Computed values

crystal	functional	remark	reaction energy for separately adsorbed reactants and products [eV]
reaction Mo(CH2CHCH2)Cp(CO)2* + O* → Mo(cyclo[CCHCHCHCH])(CH2CHCH2)(CO)2* + OH* on Mo(321)	rev-vdW-DF2	this method puts whole depositions too far uphill	-0.13
bond scission in cyclo[C(CH(CH2)2)CHCC(CH3)(O)CHCH]* that forms cyclo[C(CH(CH2)2)CCHC(CH3)(O)CCH]* and an adatom of H on Ru(10-15)	r2SCAN+rVV10//rev-vdW-DF2	not checked against measurements	-0.02